Pd2FeMg (space group P4/mmm) / r2SCAN meta-GGA / free-carrier plasma frequency: 4.25 eV / √⟨v_F²⟩: 4.47 ×10⁵ m/s / bulk resistivity × electron mean free path: 13.9 ×10⁻¹⁶ Ω m² / ħω_p,min: 4.06 eV / largest intraband plasma frequency: 4.60 eV / resistivity–mean free path product along the best axis: 12.0 ×10⁻¹⁶ Ω m²
Au2PdMg4Li (space group R-3m) / r2SCAN meta-GGA / free-carrier plasma frequency: 5.95 eV / √⟨v_F²⟩: 8.65 ×10⁵ m/s / bulk resistivity × electron mean free path: 13.2 ×10⁻¹⁶ Ω m² / ħω_p,min: 4.91 eV / largest intraband plasma frequency: 6.41 eV / resistivity–mean free path product along the best axis: 11.8 ×10⁻¹⁶ Ω m²